{"formula": "Mn4 Nb1 Sc1", "sg": "R3m", "case": "(10-17) surface plane", "xc": "r2SCAN+rVV10", "surface energy [J/m2]": 2.25}
{"formula": "La3 Rh3 Sb4", "sg": "I-43d", "case": "(321) surface plane", "xc": "r2SCAN", "surface energy [J/m2]": 0.90}
{"formula": "LaMgCu4", "sg": "F-43m", "case": "(111) surface", "xc": "r2SCAN", "surface energy [J/m2]": 1.17}
{"formula": "Bi3 Ir3 O14 Rh1 Zr1", "sg": "C2", "case": "(010) surface plane", "xc": "r2SCAN", "surface energy [J/m2]": 1.20}
{"formula": "B3 Co3 Cr1 Mn2", "sg": "Pmma", "case": "(311) surface plane", "xc": "r2SCAN", "surface energy [J/m2]": 2.74}
{"formula": "Al1 Ni3 Si2", "sg": "P6/mmm", "case": "(11-21) surface plane, spin-restricted", "xc": "r2SCAN", "surface energy [J/m2]": 1.92}
{"formula": "Co4 Ga8 Ir1", "sg": "P4/mmm", "case": "(101) surface plane", "xc": "r2SCAN", "surface energy [J/m2]": 1.33}
{"formula": "C26H26O2N10S14", "sg": "P-1", "case": "(010) surface plane", "xc": "r2SCAN+rVV10", "surface energy [J/m2]": 0.15}
{"formula": "As2 Si1 Sr1", "sg": "I-42d", "case": "(102) surface plane", "xc": "r2SCAN", "surface energy [J/m2]": 0.65}
{"formula": "Cr2 Mn1", "sg": "P-3m1", "case": "(01-11) surface plane", "xc": "r2SCAN+rVV10", "surface energy [J/m2]": 2.02}
{"formula": "orthorhombic AgAlO2", "case": "(110) surface plane", "xc": "r2SCAN", "remark": "may be polar", "surface energy [J/m2]": 1.17}
{"formula": "Hg2SnSiAs4", "sg": "I-4", "case": "(121) surface", "xc": "r2SCAN+rVV10", "surface energy [J/m2]": 0.66}